{"compound": "TaVCo2Sn2", "space_group": "Pm", "method": "r2SCAN", "net magnetization [μ_B/atom]": 0.00}
{"compound": "monoclinic Rb2CeYSe4", "space_group": "P2/m", "method": "r2SCAN+rVV10", "net magnetization [μ_B/atom]": 0.00}
{"compound": "cubic Cs2LiAmAt6", "space_group": "Fm-3m", "method": "r2SCAN+rVV10", "net magnetization [μ_B/atom]": 0.00}
{"compound": "monoclinic LiInWF6", "space_group": "C2/c", "method": "r2SCAN+U", "net magnetization [μ_B/atom]": 0.22}
{"compound": "monoclinic V3CSe3", "space_group": "P2_1/m", "method": "r2SCAN", "net magnetization [μ_B/atom]": 0.00}
{"compound": "Y2CoNi2", "space_group": "Immm", "method": "r2SCAN", "net magnetization [μ_B/atom]": 0.00}
{"compound": "monoclinic Hg2TcCl8", "space_group": "C2/m", "method": "r2SCAN+rVV10", "net magnetization [μ_B/atom]": 0.00}
{"compound": "triclinic Mn3FeCr2(PO4)6", "space_group": "P1", "method": "r2SCAN+U", "net magnetization [μ_B/atom]": 0.00}
{"compound": "monoclinic CsRb2Pa3S8", "space_group": "Cm", "method": "r2SCAN+rVV10", "net magnetization [μ_B/atom]": 0.02}
{"compound": "triclinic NiInHfS3", "space_group": "P-1", "method": "r2SCAN", "net magnetization [μ_B/atom]": 0.17}
{"compound": "monoclinic YTiS3", "space_group": "P2_1/c", "method": "r2SCAN", "net magnetization [μ_B/atom]": 0.00}
{"compound": "rhombohedral Co3Al4", "space_group": "R-3m", "method": "r2SCAN", "net magnetization [μ_B/atom]": 0.43}